Simulation summary

CaSiN in P4/nmm; r2SCAN; computed VBM–CBM gap: 0.00 eV
SrCdNbN3 in No. 9; at 0 K, r2SCAN; largest clamped electro-optic coefficient: 4.77 pm/V; maximum clamped electro-optic figure of merit n³r: 66.4 pm/V; maximum clamped electro-optic figure of merit n³r/ε (ε along the field): 4.66 pm/V
CsAsF6 in R-3, gap: HSE06, wavelength: 150, thickness: 500; r2SCAN with independent particles and HSE06's gap; high-frequency dielectric constant ε_∞ in the independent-particle approximation: 2.03
Cs2I3Br in No. 12; G₀W₀@r2SCAN (with r2SCAN's spin-orbit coupling added); computed direct QP gap (G₀W₀+SOC): 3.70 eV; computed E_g,dir − E_g (G0W0+SOC): 0.22 eV